Calculated properties

Crystal & Symmetry & Case & Functional & DOS within ~0.4 eV of EF [states/eV per atom] \\
\hline
AuPd3Te8 & No. 12 & - & HSE06 hybrid DFT & 0.422 \\
Mo2ReS5Te & No. 8 & - & r²SCAN+D3(BJ) & 0.315 \\
C3MoNTi3 & No. 160 & B substitutional on C (B_C) (site 1 of 3), 1/12 substitution & r2SCAN meta-GGA & 0.345 \\
Rh2SrZn2 & No. 69 & - & DFT (PBEsol) & 0.609 \\